Simulation summary

According to HSE03, AgBiSF₂ (100) in Cmcm (7.6 Å film) has an ionization potential of 6.80 eV.

At the r2SCAN+rVV10 level, BaSrCa₂Sb₂O (100) in I4mm (4.8 Å film) shows an electron affinity of 1.57 eV.

At the LDA level, Co₄Ni₅ in I4/mmm shows a density of states within about 0.2 eV of the Fermi level of 1.045 states/eV per atom, a spin polarisation near the Fermi level of -68.66 % and a largest spin moment on one atom of 1.599 μB.

According to HSE06, the (001) surface of ZrTiSn in I4/mmm (7.8 Å film) has a calculated band gap of 0.00 eV.